Simulation summary

According to r²SCAN with a full core hole, an O atom (neighbours Zn at 1.81 Å (which has 3 O), Ga at 1.84 Å (4 O), In at 2.07 Å (4 O); 2.31 Å from the defect) at an O vacancy (charge +2; the missing O was bonded to 2 In and 2 Zn; nearest metals In at 2.4 Å, Zn at 2.4 Å, Zn at 2.5 Å, In at 2.7 Å and Ga at 3.4 Å) in amorphous InGaZnO4 with a low mass density of 5.24 g cm⁻³ (remark: such values missed their lab check; a learned potential made the glass) has an O K-edge onset energy relative to that of the same atom in the defect-free cell of 0.21 eV and a shift in the center of gravity of the O K-edge absorption relative to the same atom without the defect of -0.06 eV. At the RPBE//rev-vdW-DF2 level, the reaction AlH(CH3)2* → AlH(CH3)* + CH3* on Al-terminated Al3Ta(110) precovered with 8.6 CH3O per nm² (1.4 nm² cell) (remark: the layer has a lower arrangement that the search missed; the surface itself rearranges; the layer rearranges into a higher form than its reference, and a lower one may exist; only an estimate, as no saddle converged) shows a saddle-point energy with respect to the gaseous reactant of 2.30 eV. At the ωB97X-D3(BJ) level, the gas-phase ligand-exchange reaction CuI + Al(C2H5)3 → Cu(C2H5) + Al(C2H5)2I shows a distance between the Cu and I atoms of the reacting bond in the first reactant of 2.37 Å, a Mayer's bond order for the reacting copper-iodine bond in the first-listed reactant of 1.04, a Hirshfeld partial charge on the Cu atom of the first reactant of 0.36 e, a length of the reacting Al–C bond in the second reactant of 1.96 Å, a BO_Mayer(Al–C) of the reacting bond in reactant 2 of 1.03 and a Hirshfeld partial charge on the Al atom of the second reactant of 0.57 e. According to rev-vdW-DF2, the band of the antisymmetric N-H stretch of hydrogen-bonded NH2 bonded to Al and Hf (one mode per cell) at the reacting site after the step N-H* + N-Hf(NH2)3* → (N)2Hf(NH2)2* + NH3 (earlier: HfCl4 binds at N-H and loses Cl as HCl, then NH3 replaces the grafted group's Cl with NH2, releasing HCl (three times)) on AlN(10-10) with NH2 and H coadsorbed one per site on all first-layer Al and N atoms respectively (0.9 nm² per periodic cell) (remark: the product may have lower forms) has a harmonic vibrational frequency of 3271 cm-1.